Computed values

NaAg2As2 [I4/mmm] (element: Na) was studied in PET-MAD, harmonic, on a structure that the potential relaxed and DFT didn't, where its 1D u_rms (Na, 298 K, ML potential) equals 0.186 Å.